DFT results

crystal	space group	system	method	result
potassium lutetium diphosphate (KLuP2O7)	P21/c, #14	at a temperature of 300 K	r²SCAN	ω at 50% κ_ph accumulation (100 nm grains) 46 cm^-1; ω at 90% κ_ph accumulation (100 nm grains) 383 cm^-1
Nd3CuGeS7	P63, #173	at a temperature of 300 K	r²SCAN	median MFP of heat-carrying phonons 48 nm; median v_g of heat-carrying phonons 2.5 km/s; median phonon scattering time for heat-carrying modes 18 ps